Calculated properties

## CsHfReN4 (space group No. 166), (0001) surface
r²SCAN+rVV10 results
ionization energy: 3.64 eV